DFT results

| Crystal | Symmetry | Case | Method | Result |
|---|---|---|---|---|
| CrCs4S5 | Cc | - | DFT (PBE) | calculated smallest direct gap 0.72 eV |
| Pb3Zn7Li10 | C2 | - | r2SCAN meta-GGA | ΔH_f -0.27 eV/atom |
| Co5P3O12 | P1 | - | a search for the first decomposition (r²SCAN), in part estimated by learned potentials | first-step weight loss due to O2 release 11.0 % |
| CaHI | P4/nmm | - | HSE06 hybrid DFT | calculated bandgap energy 4.14 eV |
| lanthanum metaborate (LaB3O6) | C2 | - | HSE06 hybrid DFT | calculated bandgap energy 6.64 eV |
| Ti2GaNaO6 | Amm2 | spin polarization neglected | r2SCAN meta-GGA | mass per unit volume 3.81 g/cm³; atomization energy per atom 5.82 eV/atom |
| PdFr2Br2Cl2 | Cmmm | - | the RPA on the volume (on PBEsol's orbitals) | RPA atomic volume 40.18 Å³/atom |
| Li5Mn2CoP2H6 | C2/m | - | r2SCAN meta-GGA | maximum local magnetic moment 3.97 μ_B; saturation magnetic polarisation J_s 0.00 T; energy of the lowest non-ferromagnetic order relative to the ferromagnetic state -422 meV per magnetic atom |
| Ti2CaO4 | Cmcm | - | r2SCAN meta-GGA | incompressibility 195 GPa |
| AgPO3 | P41 | - | DFT (PBE) | calculated smallest direct gap 3.23 eV |
| CaNiGe2 | Cmcm | - | r2SCAN meta-GGA | magnetic moment per atom 0.00 Bohr magnetons per atom |
| LiGeIrO4 | Imma | - | r2SCAN meta-GGA | ΔH_f -1.56 eV/atom |
| CoMgRb2F6 | P4/mmm | - | r²SCAN+U | ΔH_f -3.12 eV/atom |
| Ni7Mn2Ca3 | R3m | - | r2SCAN meta-GGA | calculated bandgap energy 0.00 eV |
| AlRhLu | Pnma | - | r2SCAN meta-GGA | magnetic moment per atom 0.00 Bohr magnetons per atom |
| FeCdO3 | P-1 | - | r²SCAN+U | formation energy ΔE_cp relative to the most competing phases 74 meV/atom |